DFT results

- Ti3VPd8 (C2/m): DFT-HSE06 (remark: doubtful: it includes the strain energy of another functional's geometry) mixing enthalpy with respect to Immm VPd2 and Immm TiPd2 -32.74 meV/atom
- CuAgZnGeSe4 (C2): PBE0 calculated band gap 1.40 eV